r2SCAN+rVV10 run on monoclinic CsKSiTe2Se (space group C2/m) finished: volume per atom = 38.4 Å³ per atom
r2SCAN meta-GGA run on Mg4RhAu2 (space group R-3m) finished: volume per atom = 18.2 Å³ per atom